Calculated properties

| crystal | space group | method | result |
|---|---|---|---|
| Fe2DySi2 | I4/mmm | r2SCAN meta-GGA | elastic constant (C11) 194 GPa; elastic constant (C12) 113 GPa; elastic constant (C13) 83.0 GPa; elastic constant (C33) 250 GPa; elastic constant (C44) 78.6 GPa; elastic constant (C66) 103 GPa |
| RbSb | P2_1/c | r²SCAN+rVV10 | elastic constant (C44) 7.4 GPa; elastic constant (C55) 7.5 GPa; elastic constant (C66) 3.7 GPa; elastic constant (C15) 4.5 GPa; elastic constant (C25) -2.3 GPa; elastic constant (C35) -4.2 GPa |
| RhMn4Nb | F-43m | r2SCAN meta-GGA | elastic constant (C11) 208 GPa; elastic constant (C12) 43.9 GPa; elastic constant (C44) 84.2 GPa |
| AlInLa2O6 | P2_1/c | r2SCAN meta-GGA | elastic constant (C11) 303 GPa; elastic constant (C12) 126 GPa; elastic constant (C13) 133 GPa; elastic constant (C22) 249 GPa; elastic constant (C23) 112 GPa; elastic constant (C33) 273 GPa |
| C12H14N4 | P-1 | r²SCAN+rVV10 | elastic constant (C45) 4.2 GPa; elastic constant (C46) 3.1 GPa; elastic constant (C56) 6.2 GPa |
| Bi3Sr2 | Immm | r²SCAN+rVV10 | elastic constant (C11) 61.1 GPa; elastic constant (C12) 39.3 GPa; elastic constant (C13) 22.4 GPa; elastic constant (C22) 83.2 GPa; elastic constant (C23) 8.0 GPa; elastic constant (C33) 74.3 GPa |
| Au2Ca2SbP | P3m1 | r2SCAN meta-GGA | elastic constant (C11) 145 GPa; elastic constant (C12) 80.8 GPa; elastic constant (C13) 25.5 GPa; elastic constant (C33) 72.0 GPa; elastic constant (C44) 24.4 GPa; elastic constant (C14) 3.3 GPa |
| InTa2Se2S2 | Imm2 | r2SCAN meta-GGA | elastic constant (C11) 152 GPa; elastic constant (C12) 13.8 GPa; elastic constant (C13) 42.7 GPa; elastic constant (C22) 65.1 GPa; elastic constant (C23) 7.4 GPa; elastic constant (C33) 147 GPa |